Computed values

formula & symmetry & functional & result \\
\hline
C$_{10}$H$_{18}$N$_2$O$_3$ & P2$_1$, #4 & r2SCAN+rVV10 & m$_e$*[010] 12 m₀; electron effective mass along a 20 m₀ \\
Cs2MnP4O12 & P21/c & r2SCAN+U & hole effective mass at 3 degrees from the crystallographic c direction 18 m₀ \\
ZrRhAs & Pnma & DFT (r2SCAN) & ε$_2$^inter(0.5 eV) 31; ε$_2$^inter(0.75 eV) 23; ε$_2$^inter(1 eV) 24; ε$_2$^inter(1.25 eV) 31; ε$_2$^inter(1.5 eV) 32; ε$_2$^inter(2 eV) 23 \\
C$_2$H$_5$Cl$_3$O & Pca2$_1$, #29 & r2SCAN+rVV10 & E(VB) − E(VB−1) 0.00 eV \\
VHgAg$_3$O$_4$ & P1, #1 & r2SCAN+U & Ag 4d PDOS per atom integrated over occupied states 9.9; occupied Ag 4d band center relative to the valence band maximum -2.68 eV; Hg 5d PDOS per atom integrated over occupied states 9.9; occupied Hg 5d band center relative to the valence band maximum -6.12 eV; V 3d PDOS per atom integrated over occupied states 3.0; occupied V 3d band center relative to the valence band maximum -4.08 eV \\
GaZnRhCr & F$\bar{4}$3m, #216 & DFT (r2SCAN) & second-order elastic constant C$_{11}$ 197 GPa; second-order elastic constant C$_{12}$ 136 GPa; second-order elastic constant C$_{44}$ 118 GPa \\
PdZr2S4 & Cm & DFT (r2SCAN) & ⟨q$_{Bader}$⟩(Pd) 0.09 e; ⟨q$_{Bader}$⟩(Zr) 2.11 e; ⟨q$_{Bader}$⟩(S) -1.08 e \\
RhSc$_2$GeSi & C2/m, #12 & DFT (r2SCAN) & EFG V$_{zz}$ (Rh) 4.14 ×10²¹ V/m²; asymmetry parameter of the electric field gradient at Rh 0.21; EFG V$_{zz}$ (Ge) 9.20 ×10²¹ V/m²; asymmetry parameter of the electric field gradient at Ge 0.36; modulus of the germanium nuclear quadrupole coupling e²Qq/h 43.6 MHz; highest Ge NQR frequency 7.19 MHz \\
Bi$_3$Mg$_2$Sr$_2$ & C2/m, #12 & r2SCAN+rVV10 shifted to the HSE06 gap & long-wavelength refractive index 3.49; ε$_∞$ 12.2; refractive index n (λ = 589 nm) 3.83; long-wavelength refractive-index anisotropy 0.393; birefringence at 589 nm 0.298; optical absorption edge at 1 μm⁻¹ (direct transitions only) 0.84 eV \\
SrBa$_3$Te$_4$ & Cmmm, #65 & r2SCAN+rVV10 & average volume per atom 41.6 Å³ per atom \\
Ni$_8$TiY$_3$ & R3m, #160 & DFT (r2SCAN) & EFG V$_{zz}$ (Ti) -0.90 ×10²¹ V/m²; asymmetry parameter of the electric field gradient at Ti 0.00; modulus of the titanium nuclear quadrupole coupling e²Qq/h 5.37 MHz; highest Ti NQR frequency 1.15 MHz \\
Cu$_3$Ag$_4$RbF$_{12}$ & Im$\bar{3}$, #204 & r2SCAN+U & intraband plasma frequency 1.19 eV; rms Fermi velocity ⟨v_F²⟩^(1/2) 1.62 ×10⁵ m/s; bulk resistivity × electron mean free path 58.0 ×10⁻¹⁶ Ω m²; spin polarization of the current -100 % \\